Computed values

| crystal | system | theory | remark | log10 of the defect's diffusivity in cm²/s (charge +1, at 100 °C) | log10 of the defect's diffusivity in cm²/s (charge +1, at 200 °C) | log10 of the defect's diffusivity in cm²/s (charge +1, at 300 °C) |
|---|---|---|---|---|---|---|
| amorphous indium gallium oxide (In:Ga = 1:2 in atomic ratio) with interstitial hydrogen | 180-atom sample no. 7 | HSE06 + transition-state theory with r2SCAN prefactors | a learned potential made the glass; the activation energy is too high, to judge by measurements | -19.5 | -15.8 | -13.4 |